With MACE-MPA-0 (machine-learned potential), we obtain for ScSb3Se6 (R-3m) (remark: doubtful: it includes the strain energy of another functional's geometry) an energy per atom referenced to the R3m-ordered phase with 17% unlike pairs of -0.217 meV atom⁻¹.